Computed values

Crystal, Symmetry, System, Method, Result
Al1 As2 B1, R3m, -, DFT-r2SCAN, volume 18 Å³/atom
C54 TiSi2, Fddd, at 3 GPa, PET-MAD-S 1.6 (machine-learned potential), lowest optical phonon at the zone centre (negative if imaginary) 203.9 cm⁻¹